First-principles data

Ge2C(110) (I41/amd), 3.7 Å thick film
functional: rMS-RPBEl
work function Φ: 4.6 eV

RbInTe (P21/m)
functional: PET-MAD-S 1.6 (machine-learned potential)
average volume per atom: 39 Å3/atom

La2Pd2Bi (P4/mbm)
functional: DFT (LDA)
average DOS within approximately ±0.4 eV of the Fermi level: 0.630 states/eV per atom

CaIn2SnTe4 (P2/m), neutral Te interstitial, 32-atom supercell, referenced to the pure elements
functional: DFT-PBEsol
energy of formation: 1.5 eV

Ni2ZrSnO6 (R3)
functional: AM05
remark: not the ground state
maximum spin magnetic moment on a single atom: 1.534 Bohr magnetons

K2AgAuS2 (C2/m)
functional: PET-MAD-S 1.6 (machine-learned potential)
average volume per atom: 27 Å3/atom

NbCo6Al5 (Cmmm)
functional: vdW-DF2
magnetic moment: 0.2 Bohr magnetons per atom

Ge3SiC4 (Cm), (010) surface, 16.3 Å film
functional: mBEEF
CBM depth below vacuum: 5.1 eV

Ti6GaC (R-3)
functional: DFT-PBEsol
remark: without LO-TO splitting
highest Γ-point phonon frequency: 660 1/cm

ordered InP0.75As0.25(11-20) (R3m), 8.4 Å thick film
functional: DFT-PBEsol
CBM depth below vacuum: 4.0 eV

MgNiSi (Pnma)
functional: DFT (r2SCAN)
enthalpy of formation: -0.4 eV per atom

β-AgGaO2(010), 3.5 Å thick film
functional: r2SCAN+rVV10+SOC
remark: doubtful: it includes the strain energy of another functional's geometry
γ_surf: 1.2 J m⁻²

ordered HgSn0.5Si0.5As2(100) (I-4), 9.0 Å thick film
functional: hybrid DFT (HSE06)
calculated energy band gap: 1.1 eV

MnHfAs2 (P-3m1), neutral Hf vacancy, 32-atom cell
functional: r2SCAN+rVV10
average DOS within approximately ±0.4 eV of the Fermi level: 0.291 states/eV per atom
spin polarization near the Fermi level: 21.41 %
total magnetic moment per cell: 32.38 Bohr magnetons
maximum spin magnetic moment on a single atom: 4.161 Bohr magnetons

Pb4CdSTe4 (R-3m), (11-20) surface, 8.8 Å film
functional: hybrid DFT (HSE06)
calculated minimum vertical band gap: 1.736 eV

VMoRu6 (Amm2)
functional: DFT-PBEsol
average volume per atom: 14 Å3/atom